Calculated properties

crystal; space group; theory; result
NaCeRhH6; F-43m; DFT-r2SCAN; "electrons per atom (filled shells, H 1s) 1.2; band centre from the Fermi level (filled shells, H 1s) -5.66 eV"
NiCoGeO4; Imma; r2SCAN+U; "mean Bader charge (Ni) 1.35 e; mean Bader charge (Co) 1.42 e; mean Bader charge (Ge) 2.43 e; mean Bader charge (O) -1.30 e"
La3PS2; Immm; r2SCAN+rVV10; "interband ε2 (3 eV) 4.3; interband ε2 (5 eV) 5.3"
Ca5Te3O14; Cmce; DFT-HSE06; calculated band gap 3.70 eV
La2ZnTiO6; R-3; DFT-r2SCAN; "electrons per atom (filled shells, Ti 3d) 1.9; band centre from the valence band top (filled shells, Ti 3d) -3.22 eV; electrons per atom (filled shells, O 2p) 4.9; band centre from the valence band top (filled shells, O 2p) -2.27 eV"
HfPd2Pt; P4/mmm; DFT-r2SCAN; bulk modulus 214 GPa
ordered Ag2Te0.5Se0.5; Amm2; DFT-r2SCAN; "electrons per atom (filled shells, Se 4p) 4.9; band centre from the Fermi level (filled shells, Se 4p) -3.44 eV"
MnFe5Rh6; Cmmm; DFT-r2SCAN; calculated band gap 0.00 eV